Calculated properties

- monoclinic MgVF6 (#12): hybrid DFT (HSE06) magnitude of the largest V magnetic moment within atomic spheres 0.78 μ_B